Calculated properties

| crystal | symmetry | case | method | bulk modulus [GPa] | lab value |
|---|---|---|---|---|---|
| PbAlS2F | P4/mmm | - | DFT-LDA | 98 | - |
| wurtzite AlSb | - | at the lattice parameters of GaSb | r2SCAN meta-GGA | 62 | unstrained AlSb (4-coordinated, F-43m): bulk modulus = 57.3 GPa |
| Ag1 Fe1 Nd1 Si3 | P-6m2, No. 187 | - | PET-OMat-S (machine-learned potential) | 97 | - |
| Cu3 P4 Sb2 | P-43m, No. 215 | - | MACE-MPA-0 (machine-learned potential) | 64 | - |